Calculated properties

According to r²SCAN, Zr3TiZn2 in P4/mmm has a stiffness coefficient c11 of 134 GPa, a stiffness coefficient c12 of 89.3 GPa, a stiffness coefficient c13 of 93.1 GPa, a stiffness coefficient c33 of 125 GPa, a stiffness coefficient c44 of 56.8 GPa and a stiffness coefficient c66 of 46.8 GPa.
According to r²SCAN, Mg₂ZnAl₃ in Cm has a partial DOS of Zn 3d states at EF per eV and Zn atom of 0.007 and a partial DOS of Al 3p states at EF per eV and Al atom of 0.24.
According to r²SCAN, Ba₈RhAu₃ in C222 has a partial DOS of Ba 5d states at EF per eV and Ba atom of 0.54, a partial DOS of Rh 4d states at EF per eV and Rh atom of 0.072 and a partial DOS of Au 5d states at EF per eV and Au atom of 0.014.
At the r²SCAN level, TbCuW₂O₈ in P1̄ shows a bulk modulus of 123 GPa.
At the HSE level, AgReO₂F₄ in P4̄2₁m shows a calculated smallest direct gap of 3.47 eV, a calculated SOC-corrected band gap of 3.20 eV and a calculated minimum vertical band gap in the presence of SOC of 3.24 eV.
At the HSE level, finnemanite (Pb₅As₃O₉Cl) shows a calculated VBM–CBM gap of 3.65 eV.
At the r²SCAN+rVV10 level, FeTiTe₂ in Pmna shows an avg. Bader vol. (Fe) of 13.3 Å3, an avg. Bader vol. (Ti) of 11.5 Å3 and an avg. Bader vol. (Te) of 35.9 Å3.
At the r²SCAN shifted to the HSE06 gap level, Ca₃Si₂O₆(OH)₂·2H₂O in Cc shows a n(589 nm) at 26° from the a axis of 1.62, a nb(589 nm) of 1.63 and a refractive index at 589 nm at 11° to the c axis of 1.64. Measurements on Ca3Si2O6(OH)2·2H2O (Cc) find a refractive index of 1.62 (afwillite, powder, mean index).